Simulation summary

Calculations on Cu3AgTiTe4 (space group I222, No. 23) with r²SCAN yield a median photon energy hν for optical transitions of 2.670 eV and a Cu4TiTe4–Ag4TiTe4 mixing energy (I-42m endmembers as reference) of 7.066 meV atom⁻¹.
With PBEsol, we obtain for cobalt arsenic sulfide (CoAsS) (space group P213, No. 198) a median photon energy hν for optical transitions of 2.679 eV.
Calculations on InSb2O4Cl (space group P4/mmm, No. 123) with r²SCAN yield a median photon energy hν for optical transitions of 6.439 eV.
With HSE06+BSE, we obtain for orthorhombic perovskite bismuth indate (space group Pna21, No. 33) a median photon energy hν for optical transitions of 5.903 eV.
Calculations on Cu4In4Se7S (space group Imm2) with r²SCAN yield a median photon energy hν for optical transitions of 3.332 eV and a CuInS2–CuInSe2 mixing energy (P-4m2 endmembers as reference) of 2.940 meV atom⁻¹.
With TASK, we obtain for cubic barium tin oxide a median photon energy hν for optical transitions of 10.77 eV.
Calculations on delafossite LaCuO2 (space group R-3m) with PBEsol yield a median photon energy hν for optical transitions of 6.155 eV.
With HSE06, we obtain for zinc silicate-II a median photon energy hν for optical transitions of 13.35 eV.